First-principles data

r2SCAN run on SrCa3Pt (Cmmm) finished: solar-weighted absorptance of a planar surface = 36 %, localized surface plasmon resonance quality factor −ε1/ε2 at 633 nm = 1.00, reflectance at 633 nm = 65 %, visible light transmittance of a film 10 nm thick = 54 %, polarised reflectance contrast ΔR at 633 nm = 14 points, ωp,mid/ωp,max (principal values) = 0.93
r2SCAN run on Cs4CaF6 (R-3m) finished: magnetization M = 0.00 μB/atom